Computed values

amorphous InGaZnO4 (cooled at 270 K/ps), In atom (bonded to 5 O; 3.43 Å from the defect) at interstitial H (charge +1; as a hydroxyl; nearest metals In at 2.7 Å, Zn at 2.8 Å, In at 2.8 Å, In at 3.1 Å and In at 3.1 Å) / LAK on r²SCAN geometries (remark: such values missed their lab check, which had only other elements; a learned potential made the glass; includes a lasting rearrangement of the glass) / quadrupole coupling C_Q of ¹¹⁵In 308 MHz